{"compound": "FeSi-type cobalt monosilicide", "system": "(001) surface, film 8.8 angstroms in thickness", "method": "r2SCAN", "remark": "doubtful: it includes the strain energy of another functional's geometry", "surface energy γ [J m⁻²]": 2.11}
{"compound": "Mg₂Hg", "space_group": "Pnma, #62", "system": "(100) surface, film 12.2 angstroms in thickness", "method": "PBE", "remark": "doubtful: it includes the strain energy of another functional's geometry", "surface energy γ [J m⁻²]": 0.61}
{"compound": "B2 FeRh", "space_group": "Pm-3m", "system": "(110) surface, 6.3 Å film", "method": "PBEsol", "surface energy γ [J m⁻²]": 2.22}
{"compound": "zirconium nitride", "space_group": "P6₃/mmc, #194", "system": "(101̄0) surface, film 8.2 angstroms in thickness", "method": "MACE-MPA-0 (machine-learned potential)", "surface energy γ [J m⁻²]": 1.69}
{"compound": "gallium phosphide", "space_group": "R3̄m, #166", "system": "(0001) surface, film 6.4 angstroms in thickness", "method": "PBE", "surface energy γ [J m⁻²]": 0.75, "experimental value": "GaP (F-43m): surface energy 1.5 J/m² (single crystal, (110) face, indentation bend fracture)"}
{"compound": "InAl2As3", "space_group": "Imm2", "system": "(010) surface, 12.4 Å film", "method": "PET-OMat-S (machine-learned potential)", "surface energy γ [J m⁻²]": 0.69}
{"compound": "Al₄P₃As", "space_group": "Cm, #8", "system": "(010) surface, film 9.8 angstroms in thickness", "method": "PET-OMat-S (machine-learned potential)", "surface energy γ [J m⁻²]": 0.84}
{"compound": "Al₂MnCu", "space_group": "P4/mmm, #123", "system": "(110) surface, film 5.9 angstroms in thickness", "method": "PET-OMat-S (machine-learned potential)", "surface energy γ [J m⁻²]": 1.50}